GdCuSTe (R-3m), +1% uniaxial strain parallel to [0001]
functional: DFT-r2SCAN
remark: doubtful
electron effective mass: 0.47 m_e

SiBr4 (silicon tetrabromide) (C2/c), at a pressure of 8 GPa
functional: r2SCAN+D3(BJ)
electron effective mass: 1.16 m_e

XeC2O4F2 (C2/m), at a pressure of 1 GPa
functional: HSE06+D3(BJ)
electron effective mass: 1.94 m_e

NiGeO3 (R-3), R-3 ordering, 62% unlike pairs
functional: r2SCAN+rVV10
remark: not the ground state
electron effective mass: 0.30 m_e